First-principles data

[DFT-r2SCAN] orthorhombic CsCu2VSe4 in Ama2: formation energy = -0.86 eV per atom
[r²SCAN+D4] VSCl in Pmmn: formation energy = -1.39 eV per atom